* CuGeAlAs2 (space group Pmmm, no. 47): PBE energy of formation 0.22 eV per atom
* BiI (space group Pm-3m, no. 221): PBE+D3(BJ) energy of formation -0.04 eV per atom [experiment: BiI (C2/m): formation enthalpy -13.33 kcal/mol (298 K)]